First-principles data

Ge3SeS2 (Pnma) by r2SCAN+rVV10 => formation energy -0.25 eV per atom
La2Ga4O9 (Pbam) by r2SCANh => formation energy -2.61 eV per atom